B at the (11-23)[1-100] symmetric tilt grain boundary of hcp Ru, one solute per 0.83 nm² of boundary area; r2SCAN meta-GGA (remark: not checked against measurements; the host has moments that may be an artifact); ΔE_seg,FS from interstitial bulk Ru, minimum-energy site on either fracture surface, negative if bound -2.03 eV